## C$_2$I$_4$O$_2$Pt$_2$ (space group C2/c), under an applied pressure of 1 GPa
HSE06+D3(BJ) results
calculated smallest direct gap: 2.569 eV

## ordered Hf$_{0.5}$Ti$_{0.5}$SnS$_4$ (space group C2/m), +3.6% biaxial strain parallel to (001)
HSE06 hybrid DFT results
calculated smallest direct gap: 0.649 eV
energy relative to the unstrained cell: 17.16 meV/atom
mean in-plane stress, positive in tension: 3.326 GPa

## pyrochlore Sc$_2$Si$_2$O$_7$
WC results
calculated smallest direct gap: 3.826 eV

## C$_2$H$_6$N$_{10}$S$_2$ (space group P$\bar{1}$)
HSE06+D3(BJ) results
calculated smallest direct gap: 3.487 eV

## ordered Hf$_{0.75}$Zr$_{0.25}$S$_{1.5}$Se$_{0.5}$ (space group C2/m)
r2SCAN+rVV10 results
calculated smallest direct gap: 0.944 eV

## CsTlPdSe$_2$ (space group Imm2)
TASK results
calculated smallest direct gap: 1.301 eV

## Pb3CdS2Se2 (space group R3m), -0.75% biaxial strain in the (11-20) plane
vdW-DF-cx results
calculated smallest direct gap: 0.559 eV

## C$_6$H$_4$BBrO$_2$ (space group C2/c)
HSE06+D3 results
calculated smallest direct gap: 4.837 eV